At the r²SCAN level, La₃Au₃Zn₈ (C2/m) shows a formation energy of -0.53 eV per atom.
According to r²SCAN+U, Ag₂FeTeO₆ (P2₁/c) has a saturation magnetic polarisation Js of 0.10 T and a spin polarization of the density of states at the Fermi level of -100 %.
At the r²SCAN+U level, LiMoO₂ (C2/m) shows a linear pressure coefficient of Eg of -23.4 meV/GPa, a computed band gap volume deformation potential of 2.37 eV, a computed volume deformation potential of the minimum direct band gap of 2.42 eV, a logarithmic derivative of the magnetic moment with respect to volume of 0.51 and an incompressibility K of 101 GPa.
At the r²SCAN+rVV10 level, Re₃Te₈Cl₃ (P2₁2₁2) shows a formation energy of -0.36 eV per atom.
At the r²SCAN level, Hf₂Ti₄C₃S₃ (C2/c) shows a normalized first moment of the occupied S 3p projected density of states about EF of -5.22 eV.
At the r²SCAN level, SrTm₂S₄ (Pnma) shows an elastic constant C44 of 45.1 GPa, an elastic constant C55 of 30.2 GPa and an elastic constant C66 of 34.5 GPa.
At the r²SCAN+U level, La₃Ti₃O₈Se₂ (P2₁/m) shows a rigidity modulus of 49.6 GPa, an elastic modulus of 129 GPa, a Poisson's ratio of 0.30, a crystal density of 5.50 g/cm3, an incompressibility K of 106 GPa and a Ranganathan–Ostoja-Starzewski anisotropy index of 0.30.
At the r²SCAN+rVV10 level, C3H12BN (R3m) shows a closest C–H contact distance of 1.09 Å, a closest H–B contact distance of 1.22 Å and a closest C–N contact distance of 1.48 Å.